Calculated properties

| Crystal | Case | Functional | Remark | Overall free-energy barrier ΔG‡ (25 °C, largest climb from the reactants or any earlier minimum) [kJ mol⁻¹] | log10 of the Eyring rate constant per bond (s⁻¹) at 25 °C and 1 M preassociated etchant |
|---|---|---|---|---|---|
| wet-etch step in which HF and H3O⁺ in water jointly break the Ga-N bond of the GaN cluster model Ga(OH)F(H2O)-NHGa(OH)2(H2O) | 1 M pre-complexed etchant, +3 explicit H2O, new metal-ligand bond forms first | LC-ωPBE-D3(BJ)/SMD//B3LYP-D4 | this method missed its lab check; the metal has fewer neighbors than in many solids, so may react far more easily than its film; the metal may hold too few waters; ωB97M-V's barriers on metals are below measured ones; forms with a further bridge, which can be much lower, were left out | 79.4 | -1.1 |